First-principles data

Ce-doped {Ca11Y1}[Al8](Si11Al1)O48 by ΔSCF with PBEsol -> emission transition energy 2.547 eV
SnS doped to 10^19.3 cm⁻³ with thallium and grown at 650 °C with the anion chemical potential a fraction 1 of the way from the anion-poor to the anion-rich limit by r2SCAN -> log₁₀ of the hole density in cm⁻³ 20.34, log10 of the compensating charge density in e/cm³ 15.44, log₁₀(solubility/cm⁻³) 20.58, supersaturation of the dopant -0.327 eV
LiCs4SiO4 (0 1 0) [P-1, no. 2] by GGA-PBE -> work function Φ 1.66 eV
Ga22Pt4Ir7Li11 [C2/m, no. 12] by a learned potential, Reuss's bound at 300 K, on a structure that the potential relaxed and DFT didn't -> Reuss bulk modulus at 300 K from a machine-learning interatomic potential 123.7 GPa